r²SCAN with semicore states predicts that an In atom (bonded to 6 O at 2.02 to 2.45 Å) in amorphous InGaZnO4 (cooled at 3 K/ps) (defect-free, quenched sample 7) (remark: such values missed their lab check, which had only other elements; a learned potential made the glass) has a C_Q(¹¹⁵In) of 180 MHz.